{"compound": "NbS3-HP", "system": "r2SCAN structure, axes b < a < c", "method": "r2SCAN + Boltzmann transport with a constant mean free path", "remark": "this method missed its lab check; without dispersion, so weakly bound layers or chains may lie too far apart; so anisotropic that a polycrystal's value can lie far from the mean; numerically unsure, as it hardly conducts in one direction", "apparent carrier density from the size of the mean Hall coefficient at 295 K [×10²² cm⁻³]": 0.233}